DFT results

HfZrO4 (Pc), Al on Hf's site next to Al on Hf's site, polar orthorhombic phase, Hf and Zr in alternate (001) planes, charge -1, spin 1/2, about C1 symmetry, nucleus: Zr with 7 O at 2.05 to 2.35 Å, 3.52 Å from the atom with the most spin; r²SCAN on HSE06 geometries (remark: this charge is never the stable one); CQ(⁹¹Zr) -26.4 MHz; spin density integrated over the atom's Voronoi cell -0.001 electrons
monoclinic zirconium dioxide, carbon incorporated on the oxygen sublattice neighboring hafnium incorporated on the zirconium sublattice, charge +1, spin 1/2, on the O site with 3 Zr at a mean 2.09 Å, about C1 symmetry, nucleus: Zr with 7 O at 2.07 to 2.25 Å, 3.06 Å from the atom with the most spin; DD-PBE0 on HSE06 geometries; CQ(⁹¹Zr) -36.0 MHz; spin density integrated over the atom's Voronoi cell 0.011 electrons